DFT results

Compound & Case & Functional & net atomic charge of ruthenium from intrinsic atomic orbitals [e] & Iodine ligand partial charge from intrinsic atomic orbital analysis [e] & Mean IAO fragment charge per aquo ligand [e] & Most positive IAO partial charge among the hydrogen atoms [e] \\
\hline
[RuI(H2O)5]⁺ dissolved in water & singlet with an octahedral ligand arrangement & ωB97M-V/SMD//B3LYP-D4 with no outer waters & 0.81 & -0.63 & 0.17 & 0.435 \\